Task: estimate the hybrid DFT (HSE06) result for BaO6PaU in No. 163.
Answer: computed band gap 3.58 eV

Task: estimate the DFT (r2SCAN) result for Pt6WZn in No. 123.
Answer: density of states at the Fermi energy including spin-orbit interaction 0.49 per eV per atom and cohesive energy with SOC 5.33 eV/atom

Q: What does DFT (r2SCAN) give for AuPt4Y in No. 216?
A: The reflectance at a wavelength of 450 nm is 57 %, the reflectance at a wavelength of 550 nm is 57 %, the reflectance at a wavelength of 633 nm is 49 % and the reflectance at a wavelength of 650 nm is 49 %.

Q: What does DFT (r2SCAN) give for Ac4AgLiO8 in No. 65?
A: The energy offset between the first and second valence bands is 0.00 eV.

Task: estimate the DFT (r2SCAN) result for Al5Y4Zr in No. 123.
Answer: principal EFG component Vzz at the Zr site 4.71 ×10²¹ V/m², asymmetry parameter of the electric field gradient at Zr 0.00, magnitude of the Zr quadrupole coupling constant 20.1 MHz and highest nuclear quadrupole resonance frequency of zirconium 6.02 MHz

Q: What does DFT (r2SCAN) give for NiSe3Y4 in No. 65?
A: The average volume of yttrium atoms by Bader partitioning is 16.2 Å^3, the average volume of nickel atoms by Bader partitioning is 29.9 Å^3 and the average volume of selenium atoms by Bader partitioning is 31.9 Å^3.

Q: What does r2SCAN+rVV10 shifted to the HSE06 gap give for Np3Rb3Se8Zr in No. 166?
A: The computed absorption onset relative to the band gap is 0.21 eV, the direct absorption edge (α = 10 μm⁻¹) is 1.77 eV, the direct absorption coefficient at 589 nm is 12 per μm and the η_max of an ideal 0.5 μm thick solar cell (direct transitions only) is 26.2 %.

Task: estimate the DFT (r2SCAN) result for AgF7Rb3 in No. 127.
Answer: mean atoms-in-molecules (AIM) charge on Rb 0.92 e, mean atoms-in-molecules (AIM) charge on Ag 1.76 e and mean atoms-in-molecules (AIM) charge on F -0.65 e